BaLaTi2O6 (space group P4/mmm), at 20 GPa; PBEsol+DMFT; maximum dynamically screened moment of a d shell in the paramagnetic state: 0.151 Bohr magnetons; largest instantaneous d-shell moment m_inst: 1.261 Bohr magnetons; quasi-particle mass in units of the bare band mass: 1.313
VAu2 (space group Cmcm), +1.2% biaxial strain in the (010) plane; HSE; DOS within ~0.4 eV of EF: 0.333 states/eV per atom
Ca2Rh3P (space group R-3m); GGA-PBEsol; DOS within ~0.2 eV of EF: 0.512 states/eV per atom
Ga6AsSb5 (space group Pmm2); PET-OMat-S (machine-learned potential); bulk elastic modulus: 46 GPa
Cu2InAlS2Se2 (space group P1), at 3 GPa; r²SCAN; hole effective mass (harmonic mean over directions): 0.503 m₀
RuPtP (space group F-43m); GGA-PBEsol; single-crystal elastic constant C44: 61.42 GPa; Poisson's ratio from the Hill-averaged bulk and shear moduli: 0.328; longitudinal wave velocity of the polycrystalline aggregate: 5.575 km/s; vt (polycrystal): 2.820 km/s; elastic-constant Debye temperature TD: 387.8 K
Co2CuAl (space group P4/mmm), on the lattice of Ru2CuAl; r2SCAN+SOC; calculated E_gap: 0.00 eV
AgAl3 (space group P63/mmc), on the lattice of RuAl3; OFR2; DOS within ~0.2 eV of EF: 0.445 states/eV per atom
RhSn4 (space group P3121), at 0.5 GPa; HISS; calculated E_gap: 0.00 eV
NaTi2O4 (space group Imm2); WC; DOS within ~0.2 eV of EF: 0.173 states/eV per atom; energy difference ΔE with respect to the Pnma phase: 103.5 meV atom⁻¹
CdHg3S2TeSe (space group Imm2), Imm2 order with 100% unlike pairs; GGA-PBEsol; enthalpy of formation: -0.24 eV per atom
MoP2 (molybdenum diphosphide) (space group C2/m), +2.4% uniaxial strain along [001]; HSE; volume: 14.5 Å3/atom